Computed values

Formula	Space group	Case	Functional	Remark	Result
single H atom trapped in an O vacancy in low-density amorphous InGaZnO4 (5.24 g cm⁻³)	-	-	HSE06 (relaxed in HSE06)	a learned potential made the glass; not checked against measurements	standard deviation over vacancy sites of the energy change per H on trapping H from H2 gas, charge 0 for the empty and +1 for the filled vacancy, Fermi level at the conduction band minimum (CBM) 0.37 eV; standard deviation over vacancy sites of the energy change per H on trapping H from H2 gas, charge +2 for the empty and +1 for the filled vacancy, Fermi level at the conduction band minimum (CBM) 0.49 eV
amorphous phase of In-Ga-Zn-O with 4:2:3 cation stoichiometry	-	O atom (bonded to 2 Ga and 1 Zn at 1.84 to 1.99 Å), quenched structure 3, no defects	LAK on r²SCAN geometries	such values missed their lab check; a learned potential made the glass	¹⁷O quadrupolar coupling constant C_Q 4.89 MHz
an isolated pair of neutral He and Ga atoms	-	lowest electronic state found, spin-unrestricted	scalar-relativistic r²SCAN	-	net number of unpaired electrons at 0.07 Å 3; net number of unpaired electrons at 0.1 Å 3; net number of unpaired electrons at 0.125 Å 3; net number of unpaired electrons at 0.15 Å 3; net number of unpaired electrons at 0.2 Å 3; net number of unpaired electrons at 0.25 Å 3
bare (110)-oriented molybdenum surface	-	Br atom (bonded to 3 Mo of the surface; one of 2 alike) of reacted Br2 (split into 2 × Br (on Mo)), surface concentration Γ = 0.89 nm⁻²	RPBE ΔSCF on r²SCAN+rVV10 geometries	not checked against measurements; other products may be lower	change in Br 3d5/2 binding energy from that of Br bonded to Br in Br2 vapour, after adding the surface's pre-adsorption work function -3.24 eV
aqueous [Co(OH)2(H2O)4]⁺	-	octahedral, singlet	ωB97M-V/SMD//B3LYP-D4 with no outer waters	-	Co–OH Wiberg bond index 0.57; WBI_min(Co–OH2) 0.23; greatest Co–O_w Wiberg index among the water ligands 0.32
monoclinic HfO2 (P21/c) alloyed with Ti at 6.25% of the metal sites	-	epitaxially strained to the (001) plane of the polar phase at 0% biaxial strain, in its own lowest-energy orientation, single Hf30Ti2O64 SQS	r²SCAN+rVV10	not checked against measurements	smallest pseudocubic lattice constant 4.999 angstrom; second-longest pseudocubic lattice parameter 5.222 angstrom; longest pseudocubic lattice parameter 5.228 angstrom
reaction HCl* + O* → OH* + Cl* on Si-terminated C54-TiSi2(111)	-	-	harmonic transition-state theory on r²SCAN+rVV10//rev-vdW-DF2	the same calculation in rev-vdW-DF2 missed its lab check on barriers; a lower minimum lies just before the saddle	log10 of the site-normalized forward rate constant in s⁻¹ at unit coverages, 200 °C 12.3; log10 of the site-normalized forward rate constant in s⁻¹ at unit coverages, 300 °C 12.1; log10 of the site-normalized forward rate constant in s⁻¹ at unit coverages, 400 °C 12.0
amorphous phase of In-Ga-Zn-O with 1:2:1 cation stoichiometry	-	O atom (bonded to 2 Ga and 1 Zn at 1.80 to 1.95 Å), quenched structure 3, no defects	r²SCAN with semicore states	such values missed their lab check; a learned potential made the glass	¹⁷O quadrupolar coupling constant C_Q 5.20 MHz
hafnium disilicide	Cmcm, No. 63	exactly stoichiometric	PBEsol + transition-state theory with r²SCAN vibrations	the same calculation in r2SCAN missed its lab check on diffusion in compounds; a lower path may exist	local Arrhenius slope at 300 °C, as an activation energy, of the net-transport (not tracer) diffusivity of Hf in the b direction 5.99 eV; log10 D_Hf (cm²/s) at 100 °C, ∥ b, net transport, not tracer -80.4; log10 D_Hf (cm²/s) at 300 °C, ∥ b, net transport, not tracer -52.2; log10 D_Hf (cm²/s) at 400 °C, ∥ b, net transport, not tracer -44.4
SiH4/GaAs(100)-(2×2), As dimers with one H apiece	-	molecular adsorption, coverage 0.78 nm⁻²	ωB97M-V//r²SCAN+rVV10	not checked against measurements	adsorption energy, negative when adsorption is favourable -0.32 eV
the reaction Rh(acac)(cod)* → Rh(CH3C(O)CHC(CH2)O)(cod)* + H* on Rh(111) precovered with 3.8 NH per nm²	-	1.57 nm² cell, acac: acetylacetonate, cod: 1,5-cyclooctadiene	harmonic transition-state theory on optB88-vdW//rev-vdW-DF2	the same calculation in rev-vdW-DF2 missed its lab check on clean surfaces' barriers; the barrier may be too high, as the path starts above the reactants' lowest state; any barrier to entering the layer is left out; may be too fast, as any rise to the separated fragments isn't counted	log10 of the reactive uptake coefficient at 300 °C, excluding site blocking by the layer 0.0
gas-phase dissociative electron attachment e⁻ + Hf(OMe)4(NHMe2) → Hf(OMe)3(NHMe2) + OCH3⁻	-	-	B2GP-PLYP-D3(BJ)//ωB97X-D3(BJ)	not checked against measurements	0 K thermochemical threshold energy 3.72 eV
bare Co(0001)	-	reaction [C2H5O]* + MoO2Cl2 → Cl* + [C2H5O]MoO2Cl at a full inhibitor layer of ethanol (bound by EtOH → C2H5O* + ½ H2; 5.4 per nm²), 1.47 nm² cell, gas at 10 Pa	transition-state theory on rev-vdW-DF2//r²SCAN+rVV10	not checked against measurements; from a constrained structure, not a true saddle; the top may be a constrained point on the way into the layer; with estimated vibrations	log10(k_−1/s⁻¹) for the reverse step at 400 °C 2.6; log10 γ (γ = reaction probability per collision) at 400 °C -4.7
beta-gallium oxide	-	C replacing O (C_O), C relaxed to an interstitial-like position beside the vacated threefold O site (two tetrahedrally coordinated Ga neighbors), charge state +4, defects at 1×10²⁰ cm⁻³, phonon-carrier scattering not included	PBEsol (partly with r²SCAN force constants) + T-matrix and Boltzmann transport	the same calculation in r2SCAN missed its lab check on dopants that give free carriers; the defect's scattering is probably a little low; the longest shear waves are probably too slow; rough, as an atom is too loosely held to be harmonic	average defect scattering rate of 1 THz phonons from the force-constant difference alone 35 ns⁻¹
reaction MoO2Cl2(g) + 5/2 Si2H6(g) → MoSi2(s) + SiCl2(g) + 2 SiO(g) + 15/2 H2(g)	-	-	CCSD(T) with measured sublimation enthalpies and rev-vdW-DF2's formation energy of the solid	-	ΔH_298K for the reaction -0.59 eV
an O vacancy near the interface of amorphous HfO2 on amorphous In2O3	-	2.0 Å into the amorphous HfO2 from interface 1, total charge +1, reaction: H in the O vacancy → the vacancy + H on a nearby anion	hybrid DFT (HSE06)	one path at one site in one model; the products have a lower arrangement; not checked against measurements	E_a,rev 1.01 eV; reaction energy, ΔE 0.54 eV
amorphous phase of In-Ga-Zn-O with 4:1:1 cation stoichiometry	-	In atom (neighbours O at 2.12, 2.13, 2.14, 2.15 and 2.18 Å; nearest metal In at 2.99 Å; 2.16 Å from the defect) with the most spin in its sphere at an O vacancy (charge +1; the missing O was bonded to 4 In; nearest metals In at 2.2 Å, In at 2.3 Å, In at 2.5 Å, In at 2.7 Å and Ga at 3.3 Å)	DFT (r2SCAN)	a learned potential made the glass; it may ionize in a larger cell; this form is never the stable one in HSE06	s-like net spin within the atom's PAW radius 0.042 electrons; α minus β p-electron population in the atom's PAW sphere 0.034 electrons; d component of the site-projected spin magnetisation (PAW sphere) 0.010 electrons
SiCl4 adsorbed on AlN(0001) with 3/4 ML F (three F per four top Al atoms)	-	molecular adsorption, coverage 1.00 nm⁻²	r²SCAN+rVV10	the slab has an unscreened polarization field; at best metastable, as a reacted form is lower in r2SCAN+rVV10; a bond of the surface opens	Q_Bader(adsorbate), net 0.10 e; adsorption-induced change in vacuum level, ΔE_vac 0.24 eV
gaseous Sn(NHMe)(NEtMe)	-	name: (ethylmethylamido)(methylamido)tin	PBE0-D3(BJ)//ωB97X-D3(BJ)	not checked against measurements	vertical ionization potential 7.40 eV; adiabatic ionisation potential (AIP) 7.01 eV; EA_adiab 0.32 eV; vertical photodetachment energy of the anion 0.69 eV
Ru(0001): cyclo[CCH2CH2CH(O)CHCH2CH2CH]* → cyclo[CCH(O)CH2CH2CCHCH2CH2]* + H*	-	-	RPBE//rev-vdW-DF2	not checked against measurements	reaction energy at infinite separation of the adsorbed species -0.10 eV
N vacancy near the interface of SiO2 on Si3N4	-	interface 1, depth 1.8 Å into a-Si3N4, 3 silicon neighbors	TASK	one site in one model; shallow levels aren't counted; the defect moves or rebonds away from this site	thermodynamically stable charge state with E_F at the valence band maximum of amorphous Si3N4 1 e; thermodynamically stable charge state for E_F at the a-Si3N4 CBM -1 e
gas-phase dissociative ionization e⁻ + GaMe3(OMe2) → GaMe3 + Me2O⁺ + 2 e⁻	-	-	ωB97M-V//ωB97X-D3(BJ)	not checked against measurements	0 K thermochemical threshold energy 10.27 eV
aqueous half-reaction [CrO2F2(OH)]⁻ + H2O + 3 H⁺ + 3 e⁻ ⇌ [CrF2(OH)2(H2O)2]⁻	-	-	LC-ωPBE-D3(BJ)/SMD//B3LYP-D4 with no outer waters	the same calculation in ωB97M-V/SMD missed its lab check; the method's mean absolute error on like measurements is 0.44 V	standard redox potential (vs. SHE) 1.51 V
clean α-Al2O3(0001) surface	-	N atom (bonded to H and 2 C, and to Al of the surface) of intact adsorbed HNMe2, surface concentration Γ = 0.73 nm⁻²	HSE06 ΔSCF on r²SCAN+rVV10 geometries	-	N 1s binding energy (referenced to the vacuum level of the adsorbate-free surface, calibrated to one measured line) 406.39 eV
Fe-substituted wurtzite GaN (8.33% cation-site substitution)	-	σ = 0, single SQS configuration, Ga44Fe4N48	r²SCAN+rVV10	not checked against measurements	longitudinal wave velocity along the c axis at constant electric displacement 8.07 km s⁻¹
gas-phase dissociative ionization e⁻ + AlMeF2 → AlMeF + F⁺ + 2 e⁻	-	-	ωB97M-V//ωB97X-D3(BJ)	not checked against measurements	0 K thermochemical threshold energy 24.26 eV
amorphous SiO2 of ordinary density, built by bond switching	-	reaction Si-O + NH3 → Si-NH2 + H-O of one molecule with one Si-O bond, at one 1.62 Å bond picked as typical, with the attacked Si bonded to 4 O, and the leaving O to 2 Si at an angle of 157° to the bond	transition-state theory on r²SCAN+rVV10	not checked against measurements; the glass is a bond-switching model; may be several orders of magnitude too high; no tunnelling or back reaction	common logarithm of the rate constant in s⁻¹ at T = 25 °C, given a molecule neighboring the bond -24.6; log₁₀ k_eff (effective rate per bond in s⁻¹, equilibrium with 1 bar gas, 25 °C) -29.3
Si(111) with a monolayer of H (one on each outermost Si atom)	-	etch step (*Si)GeHCl2 → *SiH + GeCl2(g) (GeCl2 leaving), 1.15 nm² surface cell	r²SCAN+rVV10	its k-points omit Γ, so the gap may be too wide	highest occupied level of the slab relative to the vacuum level before reaction -5.54 eV; E_LUMO − E_vac of the slab before reaction -4.11 eV; E_HOMO of the reacted slab (E_vac = 0, any gas product removed) -5.05 eV
the reaction Mo(NH)Br4* → Mo(NH)Br3* + Br* on Mo/N-terminated β-Mo2N(001)	-	-	rev-vdW-DF2	this method puts whole depositions too far uphill; the program warned about an electronic state	reaction energy at infinite separation of the adsorbed species -0.90 eV
gaseous RhI(CO)3	-	name: tricarbonyliodorhodium	ωB97M-V without VV10//ωB97X-D3(BJ)	-	dipole moment 3.19 D
beta-Sn twin boundary with twin plane (314)	-	-	DFT (r2SCAN)	not checked against measurements; r2SCAN puts another bulk phase lower; a lower structure may exist; may depend on the cell's size	work of separation from the relaxed surface energies of the pristine crystal 0.68 J/m^2
Sc on Mo's site in free-standing monolayer 2H-MoS2	-	-	hybrid DFT (HSE06)	a further charge may be stable	highest stable charge state 0.00 e; minimum stable defect charge q_min -2 e